Simulation summary

[r²SCAN] cubic Al₃InP₄ (P4̄3m), point defect Ca_In, ordered alloy: Bader charge on Ca for defect charge state q = -1 = 1.42 e